Calculated properties

| crystal | symmetry | theory | remark | excess enthalpy over a mechanical mixture of Pna21 ZnSiN<sub>2</sub> and Pna21 MgSiN<sub>2</sub> [meV per atom] |
|---|---|---|---|---|
| MgN<sub>4</sub>Si<sub>2</sub>Zn | #7 | HSE06+D3(BJ) | doubtful: it includes the strain energy of another functional's geometry | -3.558 |